Calculated properties

We ran r²SCAN on HSE06 geometries on a Re substitutional on Si in β-Si$_3$N$_4$ (charge +1, spin 1, about Cs symmetry, nucleus: Si with 4 N at 1.71 to 1.75 Å, 3.15 Å from the atom with the most spin) (remark: the isotropic part lacks core polarization) and found that its isotropic ²⁹Si hyperfine coupling a is -10.9 MHz and its axial ²⁹Si hyperfine coupling b (A∥ = a + 2b) is -1.27 MHz.
We ran r²SCAN on HSE06 geometries on the S-vacancy pair (S$_{C}$–V$_{Si}$) in 4H-SiC (#186) (4H polytype, charge 0, spin 1, on the hexagonal site of C and the hexagonal site of Si, about Cs symmetry, nucleus: Si with 4 C at 1.82 to 1.92 Å, 3.69 Å from the atom with the most spin, mean of 2 alike) (remark: the isotropic part lacks core polarization) and found that its isotropic ²⁹Si hyperfine coupling a is 9.83 MHz and its axial ²⁹Si hyperfine coupling b (A∥ = a + 2b) is -0.46 MHz.
When the N-Na pair (N$_{O}$–Na$_{i}$) in α-quartz SiO$_2$ (charge +1, spin 1/2, about C1 symmetry, nucleus: Si with 3 O at 1.60 to 1.61 Å and 1 N at 1.73 Å, 1.73 Å from the atom with the most spin) is calculated with PBEsol on HSE06 geometries (remark: the isotropic part lacks core polarization), the isotropic ²⁹Si hyperfine coupling a is 32.4 MHz and the axial ²⁹Si hyperfine coupling b (A∥ = a + 2b) is -0.56 MHz.
When the Ge-Cu pair (Ge$_{Si}$–Cu$_{i}$) in c-Si (charge 0, spin 1/2, about C2v symmetry, nucleus: Si with 4 Si at 2.35 to 2.39 Å and 1 Cu at 2.42 Å, 2.42 Å from the atom with the most spin, mean of 2 alike) is calculated with DD-PBE0 on HSE06 geometries (remark: probably depends on the cell's size; the isotropic part lacks core polarization), the isotropic ²⁹Si hyperfine coupling a is -30.3 MHz and the axial ²⁹Si hyperfine coupling b (A∥ = a + 2b) is 0.28 MHz.
We ran DD-PBE0 on HSE06 geometries on the B-N pair (B$_{Si}$–N$_{O}$) in sinoite (Si$_2$N$_2$O) (charge -1, spin 1/2, about C1 symmetry, nucleus: Si with 1 O at 1.63 Å and 3 N at 1.70 to 1.75 Å, 3.93 Å from the atom with the most spin) (remark: the isotropic part lacks core polarization) and found that its isotropic ²⁹Si hyperfine coupling a is -7.23 MHz and its axial ²⁹Si hyperfine coupling b (A∥ = a + 2b) is -0.87 MHz.
When the B-Si pair (B$_{Si}$–Si$_{Hf}$) in hafnon (HfSiO$_4$) (charge 0, spin 1/2, about C1 symmetry, nucleus: Si with 4 O at 1.59 to 1.66 Å, 3.13 Å from the atom with the most spin) is calculated with r²SCAN on HSE06 geometries (remark: a lower, rearranged state exists; the isotropic part lacks core polarization), the isotropic ²⁹Si hyperfine coupling a is 8.36 MHz and the axial ²⁹Si hyperfine coupling b (A∥ = a + 2b) is 0.83 MHz.
When a Hg substitutional on Si in zinc-blende SiGe (an ordered alloy, charge +1, spin 3/2, about Td symmetry, nucleus: Si with 4 Ge at 2.38 to 2.40 Å, 3.96 Å from the atom with the most spin, mean of 12 alike) is calculated with HSE06 hybrid DFT (remark: the ground state is unsure; probably depends on the cell's size; sensitive to the k-mesh; the isotropic part lacks core polarization), the isotropic ²⁹Si hyperfine coupling a is 0.61 MHz and the axial ²⁹Si hyperfine coupling b (A∥ = a + 2b) is -1.27 MHz.
We ran DD-PBE0 on HSE06 geometries on a vacancy of O next to a vacancy of O in ZrSiO4 (I41/amd) (charge -3, spin 1/2, about C1 symmetry, nucleus: Si with 3 O at 1.70 to 1.73 Å, 2.75 Å from the atom with the most spin) (remark: the isotropic part lacks core polarization) and found that its isotropic ²⁹Si hyperfine coupling a is 62.2 MHz and its axial ²⁹Si hyperfine coupling b (A∥ = a + 2b) is -6.46 MHz.